Computed values

Q: What does r2SCAN give for the Fe-Ir compound FeIr [C2/m]?
A: The Ir-site Vzz is -5.04 ×10²¹ V/m², the EFG asymmetry parameter η at the Ir site is 0.08, the Ir NQCC (absolute value) is 99.5 MHz and the highest nuclear quadrupole resonance frequency of iridium is 49.8 MHz.

Task: estimate the HSE06 + SOC result for AgCu2SbSe4 [I-42m].
Answer: carrier concentration n = p in the undoped material at room temperature 1.2e+16 cm^-3, carrier concentration n = p in the undoped material at 600 K 6.8e+17 cm^-3 and carrier concentration n = p in the undoped material at 900 K 5.1e+18 cm^-3

Task: estimate the r2SCAN+rVV10 result for NaCl-type cerium antimonide.
Answer: n(Ce 4f) per atom summed over filled states 1.2 and centroid of the occupied Ce 4f PDOS (EF = 0) -0.12 eV

Q: What does r2SCAN+rVV10 with HSE06 band edges give for a Te_As center in As2TeSe2 [C2/m] (most favourable growth environment for this defect, position 4i, (x, y, z) = (0.12, 0, 0.43))?
A: The charge-state +1 formation energy (EF at the VB maximum) is 0.06 eV, the charge-state 0 formation energy (EF at the VB maximum) is 0.84 eV and the charge-state -1 formation energy (EF at the VB maximum) is 1.30 eV.

Task: estimate the r2SCAN+rVV10 and r2SCAN result for palladium selenite [P2_1/m].
Answer: electron polaron mass 3.4 m₀

Q: What does r2SCAN+rVV10 give for the potassium cerium silver sulfide K4Ce3AgS8 [R-3m]?
A: The mean Bader basin volume V_Bader of K is 20.9 Å3, the mean Bader basin volume V_Bader of Ag is 20.6 Å3, the mean Bader basin volume V_Bader of Ce is 19.1 Å3 and the mean Bader basin volume V_Bader of S is 32.4 Å3.

Task: estimate the r2SCAN result for β-potassium chromate.
Answer: Fröhlich polaron coupling constant for holes 10.5

Q: What does r2SCAN give for the Mössbauer hyperfine parameters of 197Au in Ca-Pd-Au-Sn compound Ca2Pd3AuSn4 [P-4m2]?
A: The ΔEQ(Au) is 0.35 mm/s, the Au-site Vzz is 3.28 ×10²¹ V/m² and the EFG asymmetry parameter η at the Au site is 0.00.